{"compound": "ordered ReS1.5Se0.5", "system": "2D sheet", "method": "DFT (LDA)", "DOS near E_F (about ±0.2 eV) [states/eV per atom]": 0.255}
{"compound": "HfNb4N5", "space_group": "Immm, orthorhombic", "system": "at 5 GPa", "method": "DFT-PBE", "calculated electronic band gap [eV]": 0.0}
{"compound": "ordered Hf0.5Zr0.5N", "space_group": "P4mm, tetragonal", "system": "+1% biaxial strain in the (001) plane", "method": "DFT-PBEsol", "cell length a [Å]": 3.224, "c-axis lattice parameter [Å]": 13.56, "D_calc [g cm⁻³]": 10.52, "average nearest-neighbor distance [Å]": 2.247, "minimum first-shell distance around Zr [Å]": 2.276, "maximum first-shell Zr–neighbour separation r_max [Å]": 2.301}
{"compound": "CaOsS3", "space_group": "I4/mcm", "method": "MACE-MPA-0 (machine-learned potential)", "atomic volume [Å3/atom]": 19}
{"compound": "Ca2Ni2Ta3O10", "space_group": "Fmm2, orthorhombic", "method": "PBE+U", "atomic volume [Å3/atom]": 13}
{"compound": "TaNb3As2N2", "space_group": "Pmm2, orthorhombic", "method": "DFT (LDA)", "DOS near E_F (about ±0.2 eV) [states/eV per atom]": 0.210}
{"compound": "MoSSe", "system": "2D sheet, +2% biaxial strain in its plane", "method": "Stillinger-Weber (force field)", "remark": "without LO-TO splitting", "maximum zone-center phonon frequency (no LO-TO splitting) [cm-1]": 489}
{"compound": "CuIn4", "space_group": "I4/mmm", "system": "-1.5% uniaxial strain along [100]", "method": "DFT-PBE", "DOS near E_F (about ±0.2 eV) [states/eV per atom]": 0.416, "elastic strain energy [meV per atom]": 0.609, "uniaxial stress (tension positive) [GPa]": -0.390}